Simulation summary

| Compound | Symmetry | Method | Result |
|---|---|---|---|
| orthorhombic NiGe2 | Cmce | DFT (r2SCAN) | elastic modulus c44 56.2 GPa; elastic modulus c55 33.0 GPa; elastic modulus c66 31.1 GPa |
| monoclinic Sn2La6SbSe3 | C2/m | r2SCAN+rVV10 | elastic modulus c46 -10.0 GPa |
| AuIrSe4 | P2/m | DFT (r2SCAN) | elastic modulus c44 44.2 GPa; elastic modulus c55 26.1 GPa; elastic modulus c66 46.4 GPa; elastic modulus c15 2.4 GPa; elastic modulus c25 -16.9 GPa; elastic modulus c35 -9.3 GPa |
| hexagonal Ga3IrZr2 | P6_3/mmc | DFT (r2SCAN) | elastic modulus c11 241 GPa; elastic modulus c12 102 GPa; elastic modulus c13 105 GPa; elastic modulus c33 287 GPa; elastic modulus c44 103 GPa |
| rhombohedral Sn2Rh3Hf2 | R3m | DFT (r2SCAN) | elastic modulus c11 257 GPa; elastic modulus c12 140 GPa; elastic modulus c13 118 GPa; elastic modulus c33 262 GPa; elastic modulus c44 60.2 GPa; elastic modulus c14 -16.6 GPa |
| orthorhombic CoPS | Pmn2_1 | DFT (r2SCAN) | elastic modulus c11 298 GPa; elastic modulus c12 116 GPa; elastic modulus c13 45.1 GPa; elastic modulus c22 298 GPa; elastic modulus c23 51.9 GPa; elastic modulus c33 404 GPa |
| tetragonal RuMn3Sr8O16 | I4/mmm | r2SCAN+U | elastic modulus c11 242 GPa; elastic modulus c12 79.1 GPa; elastic modulus c13 76.4 GPa; elastic modulus c33 250 GPa; elastic modulus c44 68.4 GPa; elastic modulus c66 79.6 GPa |
| NH4Zn4(NH3)(PO4)3 | P-1 | DFT (r2SCAN) | elastic modulus c45 0.3 GPa; elastic modulus c46 0.4 GPa; elastic modulus c56 2.3 GPa |
| hexagonal Al2Rb3H9 | P6_3/mmc | DFT (r2SCAN) | elastic modulus c11 32.8 GPa; elastic modulus c12 12.5 GPa; elastic modulus c13 7.2 GPa; elastic modulus c33 35.6 GPa; elastic modulus c44 9.4 GPa |
| La4GeSbTe2 | P2/m | r2SCAN+rVV10 | elastic modulus c44 49.3 GPa; elastic modulus c55 48.4 GPa; elastic modulus c66 35.8 GPa; elastic modulus c15 -19.7 GPa; elastic modulus c25 20.4 GPa; elastic modulus c35 0.1 GPa |
| orthorhombic Au2Pd2Sr5 | Cmce | DFT (r2SCAN) | elastic modulus c44 18.9 GPa; elastic modulus c55 11.0 GPa; elastic modulus c66 -0.3 GPa |
| CaTeO3 | P21 | DFT (r2SCAN) | elastic modulus c11 29.8 GPa; elastic modulus c12 15.4 GPa; elastic modulus c13 15.5 GPa; elastic modulus c22 97.3 GPa; elastic modulus c23 17.5 GPa; elastic modulus c33 81.4 GPa |